Simulation summary

Within PBEsol+DMFT, MgTi3Fe4 intermetallic [No. 166] is found to have a calculated band gap of 0.00 eV.

rubidium lithium tungsten oxide (RbLiWO4) [No. 173] was studied in PBEsol, where its formation energy equals -2.26 eV/atom.

Within PET-OMAD-S (machine-learned potential), Cu2GeSeS2 [No. 9] is found to have a bulk modulus of 76 GPa.

Within PBEsol, ScCrW4 intermetallic [No. 8] (P = 6 GPa) is found to have a calculated band gap of 0.00 eV.

Within r2SCAN, BaCoO2 [Cmme] (+0.75% biaxial strain in the (010) plane) is found to have a largest spin moment on one atom of 2.498 μB.

Within HSE06, ilmenite-type LiNbO3 [No. 148] (+2.25% [1-100] uniaxial strain, lateral dimensions fixed) (remark: doubtful) is found to have a mean electron effective mass of 2.20 m_e.

Within HSE06, 2H delafossite AgAlO2 (+2.4% isotropic strain within the (11-20) plane) is found to have a lattice constant a of 2.933 Å, a lattice constant c of 12.51 Å, a density of 6.053 g/cm³, a mean distance to the nearest neighbour of 1.982 Å, a shortest distance from Al to its first shell of neighbours of 1.924 Å and a longest distance from Al to its first shell of neighbours of 1.971 Å. As measured, unstrained AgAlO2 (2H, P63/mmc) has a = 2.896, c = 12.219 Å (single crystal, X-ray diffraction).

Within revM06, calcium copper selenide (CaCu2Se2) [No. 164] is found to have a calculated smallest direct gap of 3.676 eV.

Within BLYP, hafnium niobium molybdenum nitride (HfNbMo2N4) [No. 164] (ordered P-3m1 structure with 33% unlike-atom pairs) is found to have a density of states within about 0.4 eV of the Fermi level of 0.506 states/eV per atom.

Within PET-OMAD-S (machine-learned potential), Zr3Ir2Cu intermetallic [No. 65] (under uniaxial strain of -1.5% in the [001] direction) is found to have an energy relative to the unstrained cell of 0.768 meV/atom and a uniaxial stress, positive in tension of -0.865 GPa.

Within HSE06+D3(BJ), C2H6Cd [P21/c] is found to have a calculated band gap of 4.79 eV.

Within r2SCAN, TiFePt2 intermetallic [No. 139] is found to have a net magnetic moment of 0.67 μB/atom.

Ti2Mo8AlNi intermetallic [No. 2] was studied in r2SCAN, where its lattice constant a equals 5.053 Å, its lattice constant b equals 6.372 Å, its lattice constant c equals 6.846 Å, its density equals 8.616 g/cm³, its mean distance to the nearest neighbour equals 2.624 Å and its shortest distance from Al to its first shell of neighbours equals 2.723 Å.

Within AM05, titanium tantalum antimonide (Ti5TaSb2) [No. 115] (under uniaxial strain of +1% in the [001] direction) (remark: doubtful: the average over energy may be far from the value at the Fermi level itself, and can even change the other way) is found to have a density of states within about 0.2 eV of the Fermi level of 1.570 states/eV per atom.

Within r2SCAN+D4, C2H6Zn [No. 14] (P = 4 GPa) is found to have a volume of 7.6 Å³/atom.

Within BEEF-vdW, ordered Mg0.2Hg0.8S0.4Se0.6 [No. 160] is found to have a formation energy of -0.33 eV/atom.